Computed values

Sc2MgO in R-3m; phonons alone in r2SCAN, at 300 K; conduction-electron mean free path at 300 K calculated with r2SCAN plus any correction for spin-orbit interaction 4.6 nm; resistivity due to electron-phonon scattering at 300 K 49.83 micro-ohm cm
InSnTe2 in R-3m; the Boltzmann equation for a metal (on r2SCAN's electron-phonon coupling, with PBEsol's spin-orbit correction); conduction-electron mean free path at 300 K calculated with r2SCAN plus any correction for spin-orbit interaction 3.4 nm; resistivity due to electron-phonon scattering at 300 K 62.17 micro-ohm cm; r2SCAN square-wire resistivity ρ (w = 8 nm, T = 300 K, any SOC correction included) 77.3 micro-ohm cm; electron transport relaxation time τ$_{tr}$ at 300 K (Drude model, r2SCAN, incl. any SOC correction) 3.7 fs; ρ$_{max}$/ρ$_{min}$ over directions (r2SCAN, SOC-corrected where applicable) 1.12; phonon-limited resistivity at 300 K along the most conductive direction (r2SCAN, with any spin-orbit correction) 57.84 micro-ohm cm
Sc$_{2}$AsSe in P6$_{3}$/mmc, no. 194; phonons alone in r2SCAN, at 300 K; conduction-electron mean free path at 300 K calculated with r2SCAN plus any correction for spin-orbit interaction 6.7 nm; ρ$_{ph}$(300 K) from r2SCAN with any SOC correction 26.53 micro-ohm cm
W$_{3}$B in Cmcm, no. 63; the Boltzmann equation for a metal (on r2SCAN's electron-phonon coupling, with PBEsol's spin-orbit correction); conduction-electron mean free path at 300 K calculated with r2SCAN plus any correction for spin-orbit interaction 2.8 nm; resistivity due to electron-phonon scattering at 300 K 61.28 micro-ohm cm; r2SCAN square-wire resistivity ρ (w = 8 nm, T = 300 K, any SOC correction included) 56.2 micro-ohm cm; electron transport relaxation time τ$_{tr}$ at 300 K (Drude model, r2SCAN, incl. any SOC correction) 6.4 fs; ρ$_{max}$/ρ$_{min}$ over directions (r2SCAN, SOC-corrected where applicable) 1.84; phonon-limited resistivity at 300 K along the most conductive direction (r2SCAN, with any spin-orbit correction) 43.36 micro-ohm cm
Zr$_{4}$TlC$_{3}$ in P6$_{3}$/mmc, no. 194; the Boltzmann equation for a metal (on r2SCAN's electron-phonon coupling, with PBEsol's spin-orbit correction); conduction-electron mean free path at 300 K calculated with r2SCAN plus any correction for spin-orbit interaction 9.8 nm; resistivity due to electron-phonon scattering at 300 K 27.91 micro-ohm cm; r2SCAN square-wire resistivity ρ (w = 8 nm, T = 300 K, any SOC correction included) 35.6 micro-ohm cm; electron transport relaxation time τ$_{tr}$ at 300 K (Drude model, r2SCAN, incl. any SOC correction) 18.2 fs; ρ$_{max}$/ρ$_{min}$ over directions (r2SCAN, SOC-corrected where applicable) 5.64; phonon-limited resistivity at 300 K along the most conductive direction (r2SCAN, with any spin-orbit correction) 20.25 micro-ohm cm
La2GaGe2 in C2/m; phonons alone in r2SCAN, at 300 K; conduction-electron mean free path at 300 K calculated with r2SCAN plus any correction for spin-orbit interaction 7.2 nm; resistivity due to electron-phonon scattering at 300 K 87.31 micro-ohm cm
Tc$_{3}$Al$_{2}$ in P4/nmm, no. 129; phonons alone in r2SCAN, at 300 K; conduction-electron mean free path at 300 K calculated with r2SCAN plus any correction for spin-orbit interaction 9.1 nm; resistivity due to electron-phonon scattering at 300 K 22.11 micro-ohm cm
L21 Ni$_{2}$HfAl; the Boltzmann equation for a metal (on r2SCAN's electron-phonon coupling, with PBEsol's spin-orbit correction); conduction-electron mean free path at 300 K calculated with r2SCAN plus any correction for spin-orbit interaction 3.1 nm; resistivity due to electron-phonon scattering at 300 K 37.50 micro-ohm cm; r2SCAN square-wire resistivity ρ (w = 8 nm, T = 300 K, any SOC correction included) 43.5 micro-ohm cm; electron transport relaxation time τ$_{tr}$ at 300 K (Drude model, r2SCAN, incl. any SOC correction) 6.1 fs; ρ$_{max}$/ρ$_{min}$ over directions (r2SCAN, SOC-corrected where applicable) 1.00; phonon-limited resistivity at 300 K along the most conductive direction (r2SCAN, with any spin-orbit correction) 37.50 micro-ohm cm
Na$_{2}$PdH$_{2}$ in I4/mmm, no. 139; phonons alone in r2SCAN, at 300 K; conduction-electron mean free path at 300 K calculated with r2SCAN plus any correction for spin-orbit interaction 22.9 nm; ρ$_{ph}$(300 K) from r2SCAN with any SOC correction 39.69 micro-ohm cm
PtAs in P$\bar{3}$m1, no. 164; the Boltzmann equation for a metal (on r2SCAN's electron-phonon coupling, with PBEsol's spin-orbit correction); conduction-electron mean free path at 300 K calculated with r2SCAN plus any correction for spin-orbit interaction 10.7 nm; ρ$_{ph}$(300 K) from r2SCAN with any SOC correction 11.00 micro-ohm cm; r2SCAN square-wire resistivity ρ (w = 8 nm, T = 300 K, any SOC correction included) 20.6 micro-ohm cm; electron transport relaxation time τ$_{tr}$ at 300 K (Drude model, r2SCAN, incl. any SOC correction) 10.6 fs; ρ$_{max}$/ρ$_{min}$ over directions (r2SCAN, SOC-corrected where applicable) 1.92; phonon-limited resistivity at 300 K along the most conductive direction (r2SCAN, with any spin-orbit correction) 9.24 micro-ohm cm
Hf$_{3}$O in R$\bar{3}$c, no. 167; the Boltzmann equation for a metal (on r2SCAN's electron-phonon coupling, with PBEsol's spin-orbit correction); conduction-electron mean free path at 300 K calculated with r2SCAN plus any correction for spin-orbit interaction 7.6 nm; ρ$_{ph}$(300 K) from r2SCAN with any SOC correction 52.85 micro-ohm cm; r2SCAN square-wire resistivity ρ (w = 8 nm, T = 300 K, any SOC correction included) 51.9 micro-ohm cm; electron transport relaxation time τ$_{tr}$ at 300 K (Drude model, r2SCAN, incl. any SOC correction) 21.9 fs; electrical resistivity anisotropy ratio (max/min) 2.39; minimum eigenvalue of the electron-phonon resistivity tensor ρ$_{e}$-ph at 300 K 32.34 micro-ohm cm
BaPb in Cmcm; the Boltzmann equation for a metal (on r2SCAN's electron-phonon coupling, with PBEsol's spin-orbit correction); conduction-electron mean free path at 300 K calculated with r2SCAN plus any correction for spin-orbit interaction 10.4 nm; ρ$_{ph}$(300 K) from r2SCAN with any SOC correction 64.68 micro-ohm cm; r2SCAN square-wire resistivity ρ (w = 8 nm, T = 300 K, any SOC correction included) 67.8 micro-ohm cm; electron transport relaxation time τ$_{tr}$ at 300 K (Drude model, r2SCAN, incl. any SOC correction) 20.1 fs; electrical resistivity anisotropy ratio (max/min) 6.53; minimum eigenvalue of the electron-phonon resistivity tensor ρ$_{e}$-ph at 300 K 39.19 micro-ohm cm